Simulation summary

crystal & method & remark & height of the H atom above the outermost atomic plane (q = +1) [Å] & H Bader charge, charge state +1 [e] & M$_{tot}$ (spin only, q = 0) [Bohr magnetons] & nearest-neighbour H–Se distance in charge state 0 [Å] & height of the H atom above the outermost atomic plane (q = 0) [Å] & H Bader charge, charge state 0 [e] \\
\hline
vacancy of In beside an adatom of H in free-standing monolayer InSe & HSE06 & such sites, shapes and spins missed their lab check & 1.10 & -0.04 & 0.0 & 1.47 & 1.04 & -0.06 \\